Computed values

We ran PBEsol on rescaled r2SCAN geometries on cleavage along a (111) plane doped with Re at Al sites in Al in Fm-3m, #225 (3.63 Re per nm² or 1 per 4 primitive cells of the plane, neutral cell, cut between atomic planes 2.30 Å apart) (remark: the same calculation in r2SCAN missed its lab check) and found that its change in the relaxed work of separation per Re atom (its segregation energy from the crystal to the new surface, negative if it embrittles) is 0.71 eV and its relative change in the relaxed work of separation (from the pure crystal's) is 20.8 %.